First-principles data

orthorhombic ZnHo$_{2}$BaO$_{5}$ [Pnma], geometry optimized at the r²SCAN-D4 level / DFT-r2SCAN (remark: of the electrons alone, at long wavelengths) / refractive index n 2.05 / birefringence 0.0200
colquiriite-type AlSrLiF$_{6}$ / MS2 / bulk modulus 67 GPa